Calculated properties

Formula & Space group & Functional & Bulk modulus B$_{0}$ [GPa] \\
\hline
yttrium palladium platinum silicide (Y$_{2}$Pd$_{3}$Pt$_{3}$Si) & P1 & PET-MAD-S 1.6 (machine-learned potential) & 147 \\